First-principles data

lattice diffusion of B in Rh by RPBE (remark: the same calculation in r2SCAN missed its lab check) -> energy of substitutional B above the most favourable B configuration there 1.25 eV, excess energy of B on an interstitial site over the most favorable B configuration there 0.00 eV
(111)-oriented TiN with one NH on every N site of the next growth layer, C atom (in C9H21O3Ti; bonded to H, O and 2 C; one of 3 alike) of the adsorbed product of the step N-H* + Ti(OiPr)4 → N-Ti(OiPr)3* + iPrOH, coverage 1.08 per nm² by r²SCAN on r²SCAN+rVV10 geometries (remark: an idealized termination; the product may have lower forms) -> ground-state partial charge on C from Bader analysis 0.59 e, initial-state ΔBE(C 1s) range across like atoms (max − min) 0.05 eV
gaseous MnI3, name: manganese triiodide by binary-encounter-Bethe (BEB) theory on G0W0 levels//ωB97X-D3(BJ) (remark: not checked against measurements; spin-contaminated) -> total electron-impact ionization cross section at 10 eV 0.249 Å², total electron-impact ionization cross section at 12 eV 2.27 Å², total electron-impact ionization cross section at 15 eV 6.04 Å², total electron-impact ionization cross section at 20 eV 10.8 Å², total electron-impact ionization cross section at 30 eV 16.4 Å², total electron-impact ionization cross section at 50 eV 19.5 Å²
rutile TiO2 (P42/mnm), Pd on Ti's site, charge +2, spin 1, about Cs symmetry, nucleus: O with 1 Pd at 1.95 Å and 2 Ti at 1.95 to 1.97 Å, 2.97 Å from the atom with the most spin, mean of 2 alike by DD-PBE0 on HSE06 geometries (remark: a lower, rearranged state exists) -> ¹⁷O A_iso 0.57 MHz, ¹⁷O anisotropic HFCC A_aniso (A∥ = A_iso + 2A_aniso) 2.73 MHz, oxygen-17 quadrupole coupling constant (QCC) -7.03 MHz, N↑ − N↓ in the atom's Voronoi cell 0.018 electrons
wurtzite AlN (P63mc), Li on Al's site next to Sc on Al's site, charge 0, spin 1, about Cs symmetry, nucleus: Al with 4 N at 1.87 to 1.89 Å, 1.89 Å from the atom with the most spin, mean of 2 alike by r²SCAN on HSE06 geometries (remark: the isotropic part lacks core polarization) -> ²⁷Al Fermi contact coupling A_iso -12.6 MHz, b(²⁷Al) = (A∥ − A_iso)/2 0.48 MHz
hydroxylated (101) face of α-cristobalite SiO2 with 4.9 OH nm⁻² present as single silanols, band of the O-H stretch of hydrogen-bonded OH bonded to Si (one mode per cell) at the reacting site before the step O-HfCl3* + HCOOH → O-HfCl2(O2CH)* + HCl (earlier: HfCl4 binds at O-H and loses Cl as HCl), 1.6 nm² cell by GGA-PBEsol (remark: such values missed their lab check in r2SCAN+rVV10) -> harmonic frequency 3441 cm⁻¹
amorphous HfO2 with 6.7 OH/nm², band of the Hf-O stretch of OH bonded to Hf and Mo (mixed with the skeletal bend at Mo bonded to Cl and four O; Hf-O stretch of O bonded to Hf and Mo; one mode per cell) at the reacting site after the step O-H* + MoO2Cl2 → O-MoO2Cl* + HCl, 1.2 nm² cell by rev-vdW-DF2 (remark: not checked against measurements; one small patch, and a learned potential made the glass; the product may have lower forms; less sure, as it couples to atoms that were held) -> IR intensity per cell from the dynamic dipole normal to the surface 2.1 km/mol
the product complex of the gas-phase ligand exchange WOF4 + Al(C2H5)3 → WO(C2H5)F3 + Al(C2H5)2F, singlet by PW6B95-D3(BJ)//ωB97X-D3(BJ) (remark: not checked against measurements) -> H − H(separated reactants) at 298 K -185.4 kJ mol⁻¹